Computed values

Compound; Symmetry; System; Functional; Result
BiTeS; C2/m; under uniaxial strain of +1.2% in the [010] direction; PBEsol; "lattice parameter a 15.01 Å; lattice parameter b 4.295 Å; lattice parameter c 5.663 Å; ρ_calc 6.744 g/cm^3; average distance from each atom to its closest neighbor 2.730 Å; min. S–1NN distance 2.692 Å"
Mg2Pb5S4Se3; R3m; -; PET-OMat-S (machine-learned potential); lowest q = 0 optical phonon frequency ν_opt (minus sign if imaginary) 24.14 cm⁻¹